Compound; Space group; Functional; Formation energy per atom [eV atom⁻¹]
K3In2Br5; #139; PBEsol; -1.39